Calculated properties

crystal & space group & theory & remark & mixing energy relative to CsGeCl$_{3}$ and CsGeBr$_{3}$ in the R3m structure [meV per atom] \\
\hline
CsGeBr$_{2}$Cl & Cm & DFT-LDA & doubtful & 3.763 \\